DFT results

orthorhombic Ca2Ga2O5 in Pbca, #61
functional: r²SCAN
free path beyond which half of the heat is carried at 300 K by the Boltzmann equation in r2SCAN: 32.9 nm
mean lattice thermal conductivity with one isotope of each element at 300 K by the Boltzmann equation in r2SCAN: 2.67 W/(m K)
share of the heat-carrying phonons' scattering that is by four-phonon collisions at 300 K by the Boltzmann equation in r2SCAN: 13.3 %